Calculations on GeS2 (P42/nmc) with HSE06+D3(BJ) yield a calculated band gap of 2.37 eV. Measurements on GeS2 (amorphous, glass) find an optical gap of 3.2 eV (approximate).
Calculations on Co3NiRu4 intermetallic (Im-3m) with WC yield a calculated band gap of 0.00 eV.
With HSEsol, we obtain for Ti3Os intermetallic (Immm) a calculated band gap of 0.00 eV.
Calculations on the rubidium thallium iodide Rb2TlI3 (Immm) with DFT (PBEsol) yield a calculated band gap of 3.23 eV.